DFT results

Bi₂CsKO₅ in P1 by WC => formation energy -1.25 eV/atom
CuS₃Y₂ in P-3m1 by r2SCAN => formation energy -1.73 eV/atom
NbPd3Zn2 in P4/mmm by optB86b-vdW (remark: doubtful: it includes the strain energy of another functional's geometry) => formation energy -0.49 eV/atom
Al4NP2As in P-4m2 by HSE06 => formation energy -0.68 eV/atom
TiHfTaSe6 in P3m1 by r²SCAN+rVV10 => formation energy -1.23 eV/atom
Ga₃Y₄Zn in P4/mmm by mBEEF (remark: doubtful: it includes the strain energy of another functional's geometry) => formation energy -0.60 eV/atom
CSiSnTa in R3m by r2SCAN => formation energy 0.72 eV/atom
Be₄MgSSe₄ in I-4m2 by LDA (remark: doubtful: it includes the strain energy of another functional's geometry) => formation energy -0.92 eV/atom
MgPt₂Si₂ in C2/m by LDA (remark: doubtful: it includes the strain energy of another functional's geometry) => formation energy -0.73 eV/atom
Ag₂Pd₃Pt₃ in C2/m by r2SCAN => formation energy -0.05 eV/atom
CoPRh in F-43m by SCAN+rVV10 => formation energy -0.63 eV/atom
NbSiW in Pnma by HSE06 => formation energy -0.47 eV/atom
Pt₂W in Immm by PET-OMat-S (machine-learned potential) => formation energy -0.35 eV/atom
In5N2P2As in R3m by PBEsol => formation energy 0.06 eV/atom
Ti8PbGe3 in Imm2 by vdW-DF3-opt2 (remark: doubtful: it includes the strain energy of another functional's geometry) => formation energy -0.44 eV/atom
Cu₃Rh in Pmmm by PET-OMat-S (machine-learned potential) => formation energy 0.05 eV/atom